Computed values

[r2SCAN+D3(BJ)] Hf2NbS8Sn (space group P2/m, no. 10): electronic DOS in a window of about ±0.4 eV centered on the Fermi energy = 0.264 states/eV per atom
[DFT-PBEsol] HfZrTi2Cu4Si8 (space group I4mm), +4.5% shear strain between [110] and [001]: electronic DOS in a window of about ±0.4 eV centered on the Fermi energy = 0.402 states/eV per atom, total energy per atom referenced to zero strain = 10.70 meV/atom, shearing stress (τ) = 5.388 GPa
[DFT-PBEsol] Fe2Ga2Ir2TiZr (space group P-4m2, no. 115), P-4m2 order with 67% unlike pairs: electronic DOS in a window of about ±0.4 eV centered on the Fermi energy = 0.346 states/eV per atom, energy difference ΔE with respect to the P-4m2 arrangement having 100% dissimilar-atom pairs = 50.11 meV/atom
[optB88-vdW] PtS10W4 (space group C2/m, no. 12): electronic DOS in a window of about ±0.4 eV centered on the Fermi energy = 0.281 states/eV per atom